First-principles data

AlSi8As in Pmn21, #31 by r²SCAN+rVV10 → shear modulus 62 GPa, Young's modulus 151 GPa
Ta3Bi in Pm-3n, #223 by r²SCAN+rVV10 → volume 19 Å³/atom
WTe7O24 in R-3, #148 by HSE → lattice thermal conductivity in its best direction at 300 K by the Boltzmann equation in HSE06 40.23 W/(m K)
KNiPb4 in I4/mcm, #140 by r²SCAN → volume 31 Å³/atom